Calculated properties

r²SCAN+rVV10 run on MFM capacitor at 0 V (ferroelectric: tetragonal P4mm PbZr0.5Ti0.5O3 (001), both electrodes: Al (001)), 17 cation planes thick, ending in PbO, ordered alloy, fcc Al strained to fit the film, abrupt single-domain model, at the interface that the polarization points toward (remark: not checked against measurements; an electrode reconstructed) finished: distance from the film's outermost cations to the electrode's first plane = 2.47 Å, buckling of the electrode's first plane = 1.09 Å, Bader charge of the nearer half of the electrode = 2.22 e/nm², mean Bader charge of the film's outermost O = -1.33 e, greatest height of the film's O beyond its outermost cations = -0.15 Å
r²SCAN+rVV10 run on ferroelectric Pca2_1 Hf0.5Zr0.5O2(111) film sandwiched between Ru(0001) electrodes under short-circuit conditions, 6 cation planes thick, ordered alloy, at +1% biaxial strain, hcp Ru strained to fit the film, abrupt single-domain model, polarization counted from cubic fluorite, at the interface that the polarization points toward (remark: not checked against measurements) finished: distance from the film's outermost cations to the electrode's first plane = 2.78 Å, buckling of the electrode's first plane = 0.15 Å, Bader charge of the nearer half of the electrode = -0.71 e/nm², mean Bader charge of the film's outermost O = -1.27 e, greatest height of the film's O beyond its outermost cations = 0.78 Å